DFT results

Formula  Symmetry  System  Method  Remark  Ionization potential [eV]  measured
ordered PtS0.5Se1.5  #11  2D sheet, 1 monolayer  r2SCAN+D3(BJ)  -  6.08  -
ScSbSe3  -  2D sheet  LDA  -  5.66  -
Ba2SrWO6  #12  (010) face, 9.0 Å thick  WC  -  4.89  -
ZrTe2  #12  (010) face, 3.9 Å thick  r2SCAN+SOC  -  5.16  -
CsTiTe2  C2/c  (001) surface, 11.8 Å film  HSE06  -  5.09  -
WSTe  #160  2D sheet, 1 monolayer  PBEsol+D3(BJ)+SOC  doubtful  5.77  -
Bi2Sb2Te3Se3  -  sheet  WC  -  5.30  -
Ga3As2Sb  P31m  (10-10) surface, 6.2 Å film  PBEsol  -  5.18  -
ordered GaSe0.5S0.5  #160  2D sheet, 1 monolayer  r²SCAN  doubtful  6.16  -
ScPb2BiO6  #14  (010) face, 8.8 Å thick  N12  -  5.73  -
ordered SnS0.5Se1.5  #8  2D sheet, 1 monolayer  HLE16  doubtful  7.63  -
RbSnInCl6  #149  (11-20) face, 14.1 Å thick  PBEsol  -  6.58  -
Bi2SSeI2  Pm  sheet, 2 layers  TASK  doubtful  6.30  -
Cs2SnCl3Br  #107  (100) face, 8.2 Å thick  HISS+SOC  -  5.40  -
CaAuBiSe3  #11  (010) face, 8.1 Å thick  r²SCAN  -  5.16  -
K3NbO2S2  #42  (110) face, 6.9 Å thick  HSE06  -  5.83  -
AgAlS2  R-3m  (10-10) surface, 10.1 Å film  HSE06  -  5.74  -
GaAl3As2Sb2  #156  (11-20) face, 10.4 Å thick  r²SCAN  -  5.21  -
RbNbS3  Cmc21  (110) surface, 12.2 Å film  LDA  -  4.74  -
Mg2Pb3S3Se2  #166  (11-20) face, 8.0 Å thick  r²SCAN  -  5.28  -
BiIn3Te6  P21/m  sheet, 2 layers  r2SCAN+D3(BJ)  -  4.57  -
AlBN2  R3m  (11-20) surface, 4.3 Å film  r²SCAN  -  4.97  -
stannite Ag2CdGeSe4  I-42m  (100) surface, 11.7 Å film  HSE06  -  6.45  -
NaIrS2  P-3m1  (10-10) surface, 6.3 Å film  HSEsol  -  5.50  -
CaAl2Te4  #97  (100) face, 8.0 Å thick  r²SCAN  -  5.96  -
rocksalt KBr  #225  (001) face, 16.4 Å thick  HSE06  -  6.80  KBr (Fm-3m): ionisation energy 8.37 eV (photoelectric threshold)
Sr2OTe  #63  (110) face, 12.2 Å thick  PBEsol  -  4.37  -
AgCd2GaSe4  #8  (010) face, 8.4 Å thick  PBEsol+D3(BJ)  -  5.43  -
Sn2GeSi  Pm  (010) surface, 10.6 Å film, hydrogen-capped  r²SCAN  -  4.71  -
CsKC2  Pnma  (010) surface, 11.7 Å film  r²SCAN  -  3.56  -
FrTlCl3  Fm-3m  (110) surface, 7.8 Å film  r2SCAN+D4  -  6.74  -
Sr2CaI6  #12  2D sheet, 1 monolayer  rVV10  -  6.83  -